GaAl2Sb3 [Cc] by HISS+SOC → calculated band gap 1.58 eV